Mg$_{2}$TaN$_{3}$ in C2/c, uniaxial strain ε = +1.5% along [010] | PBEsol | hole effective mass m$_{h}$* harmonically averaged over directions 0.589 m₀ | strain-induced change in total energy 0.878 meV/atom | axial stress under uniaxial loading (tensile positive) 1.644 GPa
KNaSr$_{2}$Cl$_{6}$ in R3, -2.4% biaxial strain parallel to (10$\bar{1}$0), zero out-of-plane strain | HSE06 (remark: doubtful) | hole effective mass m$_{h}$* harmonically averaged over directions 1.570 m₀
Pb$_{2}$Hf$_{2}$ZrO$_{8}$ in C2/m, at 5 GPa | WC | hole effective mass m$_{h}$* harmonically averaged over directions 0.733 m₀
C$_{10}$H$_{12}$N$_{2}$Te$_{4}$ in P$\bar{1}$ | rVV10 | hole effective mass m$_{h}$* harmonically averaged over directions 1.280 m₀